Computed values

Within r²SCAN+rVV10, the reaction In(CH3)2* → InCH3* + CH3* (decomposition of an adsorbed fragment; the group's CH3 moves to a surface As atom that is bonded to its site, and its In atom bonds to a surface As atom that is two bonds from its site) at a threefold atom at the trench's edge and the dimer atom that it bears (Ga-CH3 and As-In(CH3)2) on otherwise pristine GaAs(001)-(2×4)β2 (in-plane supercell area 2.55 nm²) (remark: other bonds change too; the saddle covers only part of the step; the surface rearranged as it relaxed) is found to have a transition-state interatomic distance of the C–As bond made in the reaction of 2.22 Å, a transition-state interatomic distance of the In–As bond made in the reaction of 2.81 Å, a R(In-C) in the transition-state geometry, bond broken of 2.68 Å and a lower limit of the transition-state imaginary frequency of 136 cm-1.